First-principles data

formula & case & functional & remark & Ge segregation energy relative to the film centre, negative when favourable [eV per Ge] \\
\hline
a free-standing (001) film of 6 cation layers cut from antipolar orthorhombic (Pbca) ZrO2 & indexed on a 10.1 × 5.3 × 5.1 Å cell, bare, doped with 1 Ge for Zr per 53 Å² cell, dopants in the second cation layer & one-shot HSE06 on r2SCAN+rVV10 orbitals and geometries & the same calculation in r2SCAN+rVV10 missed its lab check & -0.865 \\